Ti2Cd (space group I4/mmm) by MS0 => heat of formation -0.11 eV/atom
monoclinic Ba2Ca4Se5S (space group No. 5) by DFT (PBEsol) => relative permittivity ε_r (electronic contribution, averaged over directions) 5.673, zero-frequency electronic refractive index (directional average) 2.382
tetragonal Sc2GaN3 (space group No. 139), (001) plane strained biaxially by +2%, remaining dimensions unchanged by DFT-LDA => theoretical E_g (direct) 0.454 eV
Cu2InGaSe4 (space group I-42m) by DFT (PBEsol) (remark: doubtful) => lattice thermal conductivity perpendicular to the c axis at 300 K 7.761 W/mK
tetragonal LaGaO2S (space group No. 99) by SevenNet-l3i5+D3(BJ) (machine-learned potential) => bulk modulus B 93 GPa
orthorhombic FrCs3Br4 (space group No. 65), (010) plane strained biaxially by -2.25%, remaining dimensions unchanged by DFT (PBEsol) => lowest zone-center optical phonon frequency (negative if imaginary) 21.42 cm-1, relative permittivity ε_r (electronic contribution, averaged over directions) 2.757, zero-frequency electronic refractive index (directional average) 1.660
Zr3Au2Ga (space group P4/mmm) by DFT (r2SCAN) => ρ(300 K) 26.6 μΩ cm
trigonal Cd3Mn3Se4Te2 (space group No. 156) by MACE-MPA-0 (machine-learned potential) (remark: not the ground state; without LO-TO splitting) => highest-frequency Γ mode without LO–TO splitting 217 cm-1
rhombohedral NbWNiAl3 (space group No. 160) by MS1 => theoretical band-gap energy 0.00 eV
orthorhombic CaScGe2 (space group No. 38) by DFT (r2SCAN) => electron-phonon mass enhancement parameter λ 0.467, electron MFP at 300 K 4.350 nm
tetragonal TiZn2Si (space group No. 123), +1% (001) biaxial strain by DFT (PBEsol) (remark: without LO-TO splitting) => highest-frequency Γ mode without LO–TO splitting 326 cm-1
orthorhombic BaSrCdAs2 (space group No. 36), cell parameters taken from BaSrMgAs2 by DFT (r2SCAN) => lowest zone-center optical phonon frequency (negative if imaginary) 61.53 cm-1
LuScN2 (space group P3m1) by DFT (PBEsol) => theoretical band-gap energy 0.00 eV
rhombohedral Ge5Sn3 (space group No. 160) by HISS => average volume per atom 26.8 A^3/atom
Hg2Te2Se3S (space group Cm), +1.5% biaxial strain in the (001) plane by r2SCAN+D3(BJ) => lowest zone-center optical phonon frequency (negative if imaginary) -59.31 cm-1
hexagonal SrPtAl (space group No. 189), cell parameters taken from CaPtAl by hybrid DFT (HSE06) => theoretical band-gap energy 0.00 eV